formula	case	method	bond-forming Al···F distance [Å]	BO_Mayer(Al–F) of the forming bond
the transition state of the gas-phase ligand exchange SiF2(CH3)2 + Al(CH3)3 → SiF(CH3)3 + Al(CH3)2F	singlet path	ωB97X-D3(BJ)	1.84	0.50